DFT results

amorphous ternary oxide containing gallium and zinc in a mole ratio of 1 to 1, O atom (bonded to 3 Ga and 1 Zn; to 2 Ga and 1 Zn without the defect; 2.85 Å from the defect) at an O vacancy (charge 0; the missing O was bonded to 2 Ga and 1 Zn; nearest metals Ga at 1.5 Å, Ga at 1.6 Å, Zn at 2.3 Å, Zn at 3.3 Å and Ga at 3.6 Å) by r2SCAN (remark: such values missed their lab check; a learned potential made the glass) → electric quadrupole coupling constant C_Q of the O-17 nucleus -3.59 MHz, ηQ 0.67